Task: estimate the r2SCAN result for YHg₃ in #194 (remark: metallic, and in good metals electrons carry most of the heat).
Answer: electronic contribution to the thermal conductivity at 300 K (Wiedemann–Franz law) 27 W m-1 K-1, B/G 4.78, longitudinal acoustic velocity 2.70 km s⁻¹, shear-wave speed cs 1.09 km s⁻¹, vm 1.24 km s⁻¹, Debye temperature (ΘD) 129 K and amorphous limit of the lattice thermal conductivity 0.33 W m-1 K-1

Q: What does r2SCAN give for Fe₂Rh in #65 (remark: metallic, and in good metals electrons carry most of the heat)?
A: The B/G is 1.96, the longitudinal acoustic velocity is 6.17 km s⁻¹, the shear-wave speed cs is 3.40 km s⁻¹, the vm is 3.79 km s⁻¹, the Debye temperature (ΘD) is 481 K and the amorphous limit of the lattice thermal conductivity is 1.3 W m-1 K-1.

Q: What does r2SCAN give for VRuRhZn in #216?
A: The absorption cross section per unit volume of a small sphere in water from 400 to 700 nm is 5.9 μm²/μm³ and the absorption cross section per unit volume of a small sphere in water from 700 to 1350 nm is 1.8 μm²/μm³.

Task: estimate the r²SCAN+rVV10 result for HgTeCl in C2/m.
Answer: mdh* 0.78 mₑ, effective density of states in the valence band at 300 K 1.7e+19 cm^-3 and energy separation between the two highest valence bands 0.88 eV

Q: What does r²SCAN+U+rVV10 give for C₆H₁₀CoN₂O₈ in #15?
A: The electron effective mass mn* (density of states) is 3.1 mₑ, the effective conduction band density of states (300 K) is 1.4e+20 cm^-3, the CB1–CB2 separation within the CBM spin channel is 0.01 eV, the hole effective mass is 14 mₑ, the mdh* is 11 mₑ and the effective density of states in the valence band at 300 K is 9.1e+20 cm^-3.

Task: estimate the r2SCAN result for La₂Ni₄Al₃ in #64.
Answer: imaginary dielectric function ε2 (interband only) at 0.5 eV 78, imaginary dielectric function ε2 (interband only) at 0.75 eV 56, imaginary dielectric function ε2 (interband only) at 1 eV 38, imaginary dielectric function ε2 (interband only) at 1.25 eV 24, imaginary dielectric function ε2 (interband only) at 1.5 eV 24 and imaginary dielectric function ε2 (interband only) at 2 eV 22

Q: What does r²SCAN+U give for Mn₂TiSnO₆ in #146?
A: The shear modulus is 84.8 GPa, the Young modulus is 221 GPa, the Poisson ratio is 0.30, the density is 5.50 g cm⁻³, the bulk modulus is 183 GPa and the universal anisotropy index A^U is 0.07.

Task: estimate the r2SCAN result for CaPd2Zn3 in P6/mmm.
Answer: bandwidth of hyperbolic dispersion 0.00 eV and average interband ε₂ between 800 and 2500 nm 31

Task: estimate the r2SCAN result for SrCaPdGa in #38.
Answer: first-neighbor distance r(Pd–Ga) 2.53 Å, first-neighbor distance r(Ca–Pd) 3.03 Å and first-neighbor distance r(Sr–Ga) 3.24 Å

Task: estimate the r²SCAN+rVV10 result for La₆SiAs₂Se₃ in #12.
Answer: N(EF) 0.33 per eV per atom

Q: What does r2SCAN give for Pt₂MnAl in #139?
A: The maximum local spin magnetic moment μ_spin within a sphere is 4.02 Bohr magnetons.

Task: estimate the r2SCAN result for Sr₃Pt₄Ga₂ in #12.
Answer: Drude plasma frequency 3.30 eV, rms Fermi velocity ⟨v_F²⟩^(1/2) 5.17 ×10⁵ m/s, resistivity–mean free path product (ρλ) 25.0 ×10⁻¹⁶ Ω m², lowest plasma frequency ωp 2.36 eV, ωp,max 4.00 eV and ρλ along the most favorable axis 18.0 ×10⁻¹⁶ Ω m²

Task: estimate the r²SCAN shifted to the HSE06 gap result for NaTiSbO₅ in #15.
Answer: direct absorption onset at α = 1 μm⁻¹ 5.16 eV, computed energy difference ΔE (absorption onset minus band gap) 0.64 eV, direct absorption onset at α = 10 μm⁻¹ 5.70 eV, optical absorption coefficient for vertical transitions at a wavelength of 589 nm 0.00 per μm and ideal solar cell efficiency for a 0.5 μm thick absorber with direct absorption only 0.0 %

Q: What does r2SCAN give for Na6SnO5 in I4mm?
A: The first-neighbor distance r(Sn–O) is 2.00 Å and the first-neighbor distance r(Na–O) is 2.20 Å.

Q: What does r2SCAN give for Sr₂Cu₂SbAs in #187?
A: The K0 is 58 GPa.

Task: estimate the HSE06 result for KSr₂SbBr₈ in #10.
Answer: computed VBM–CBM gap 3.27 eV

Q: What does r²SCAN+rVV10 give for C₁₇H₁₅BrO₄ in #2?
A: The mh* at 12° from [110] is 3.3 mₑ and the mh* at 12° from [1−1−1] is 30 mₑ.

Task: estimate the r²SCAN+U shifted to the HSE06 gap result for vanadium(IV) oxide in #29.
Answer: na(589 nm) 3.13, RI at 589 nm (along b) 3.84 and refractive index at 589 nm for light polarized along c 3.45
In experiments on VO2 (P21/c), the refractive index is 2.51 (at 630 nm) and the refractive index is 2.76 (at 3400 nm).

Q: What does r2SCAN give for Sr₂Cu(PO₄)₂ in #12?
A: The maximum local spin magnetic moment μ_spin within a sphere is 0.68 Bohr magnetons.

Task: estimate the r²SCAN+rVV10 result for C₈H₇Br₃N₂O₃ in #2.
Answer: average QTAIM atomic volume of C 7.8 Å^3, average QTAIM atomic volume of H 4.5 Å^3, average QTAIM atomic volume of O 18.0 Å^3, average QTAIM atomic volume of N 13.1 Å^3 and average QTAIM atomic volume of Br 34.0 Å^3

Task: estimate the r²SCAN+U result for CuZnW₂O₈ in #1.
Answer: magnitude of the Cu spin magnetic moment with spin-orbit coupling 0.74 Bohr magnetons

Task: estimate the r²SCAN+rVV10 result for GaCl₄ in #12.
Answer: n(Ga 4s) per atom summed over filled states 0.9, mean energy of the filled gallium 4s states measured from the valence band edge -8.44 eV, n(Ga 4p) per atom summed over filled states 1.5, n(Cl 3p) per atom summed over filled states 5.2 and mean energy of the filled chlorine 3p states measured from the valence band edge -2.52 eV

Task: estimate the r²SCAN+U result for KCrSnO4 in Pm.
Answer: n(Sn 5p) per atom summed over filled states 0.9, mean energy of the filled tin 5p states measured from the valence band edge -4.28 eV, n(O 2p) per atom summed over filled states 5.0 and mean energy of the filled oxygen 2p states measured from the valence band edge -2.78 eV

Q: What does r2SCAN give for V₄AuGeC₂ in #187?
A: The Drude plasma frequency is 3.44 eV, the rms Fermi velocity ⟨v_F²⟩^(1/2) is 2.89 ×10⁵ m/s, the resistivity–mean free path product (ρλ) is 13.1 ×10⁻¹⁶ Ω m², the lowest plasma frequency ωp is 2.85 eV, the ωp,max is 3.70 eV and the ρλ along the most favorable axis is 11.4 ×10⁻¹⁶ Ω m².